r²SCAN+rVV10 run on polar orthorhombic (Pca21) Hf0.5Zr0.5O2 with Ce on 6.25% of the cation sites, (111) film at -3% biaxial strain, one quasi-random Hf15Zr15Ce2O64 cell, uniform polarization reversal through the tetragonal structure (remark: this method missed its lab check; real films switch at far lower fields) finished: E_c (intrinsic, max. path slope, forward) = 12.7 MV/cm, intrinsic coercive field from the maximum slope of the switching path, backward = 8.3 MV/cm
PBEsol + transition-state theory with r²SCAN vibrations run on the Ru adatom on Si-terminated CsCl-type RuSi(210), ideal cut, lowest-energy termination (remark: the same calculation in r2SCAN missed its lab check on pure metals' adatoms; a lower path may exist; uses lower magnetic states in which it wasn't relaxed; this ideal face wouldn't be stable in equilibrium) finished: log10 D_defect (cm²/s) at 300 °C, ⊥ [001] = -30.5, common logarithm of the surface mass-transport product δD (cm³/s) across [001] in stoichiometric material at 100 °C = -67.9, common logarithm of the surface mass-transport product δD (cm³/s) across [001] in stoichiometric material at 300 °C = -46.7, common logarithm of the surface mass-transport product δD (cm³/s) across [001] in stoichiometric material at 400 °C = -40.8